First-principles data

| Crystal | Space group | Case | Method | Remark | Formation enthalpy [eV] |
|---|---|---|---|---|---|
| Ir$_{3}$La$_{7}$ | P6$_{3}$mc | neutral La-site vacancy (V$_{La}$) (site 1 of 3), 40-site supercell, μ_Ir at the Ir-rich limit | GGA-PBEsol | - | 2.0 |
| Sn$_{4}$Cu$_{3}$Au$_{4}$Ni | Pmmm | neutral Sn antisite on the Cu site (Sn$_{Cu}$) (site 3 of 3), pure-element reservoirs, 24-atom supercell | r2SCAN+SOC | doubtful: it includes the strain energy of another functional's geometry | 1.3 |
| Zr8Ga4CN3 | P-3m1 | neutral Ga-on-Zr antisite (site 3 of 4), 48-atom cell, from the pure elements | MS-B86bl | doubtful: it includes the strain energy of another functional's geometry | 2.9 |
| Fe$_{3}$ZrGe$_{2}$ | P6$_{3}$/mmc | neutral Fe-site vacancy (V$_{Fe}$) (14-fold site), pure-element reservoirs, 36-atom supercell | r²SCAN | - | 1.0 |
| La3CrAlS7 | P63 | neutral S interstitial, 24-atom cell, from the pure elements | r2SCAN+rVV10 | doubtful: the cells may differ in a second way, such as a distortion that only some of them made, so their differences needn't come from the stated change | 1.3 |
| AuNb$_{7}$ | P4/mmm | neutral Au antisite on the Nb site (Au$_{Nb}$) (site 2 of 3), 32-site supercell, μ_Au at the Au-rich limit | PET-OMat-S (machine-learned potential) | - | 0.1 |
| Si (elemental silicon) | P2$_{1}$/m | neutral lattice vacancy (V$_{Si}$) (site 1 of 9), pure-element reservoirs, 36-atom supercell | DFT-LDA | doubtful: it includes the strain energy of another functional's geometry | 2.3 |
| AlInSe$_{3}$ | Cmc2$_{1}$ | neutral In antisite on the Al site (In$_{Al}$), pure-element reservoirs, 30-atom supercell | rVV10 | - | 1.0 |